monoclinic MoTaNb2W4 (space group C2/m, No. 12); PBEsol; min. optical phonon freq. at Γ (imag. as negative) 143.8 cm-1; λ 0.226; electron mean free path λ (300 K) 19.21 nm
monoclinic IO2F (space group Cc, No. 9), +3% isotropic strain within the (010) plane; DD-r²SCANH; calculated minimum vertical band gap 4.529 eV